First-principles data

Formula  Space group  Case  Theory  Remark  Lowest optical-branch frequency at the BZ center (negative for an imaginary mode) [cm⁻¹]
HfRhNiCu  Pmmm  +0.8% biaxial strain in the (001) plane  PET-OMat-S (machine-learned potential)  -  129.0
BaAg2Br8  I422  -1% uniaxial strain along [110]  PET-MAD-S 1.6 (machine-learned potential)  doubtful: it relaxed to a cell whose proportions differ from the given one's by over 8%  20.67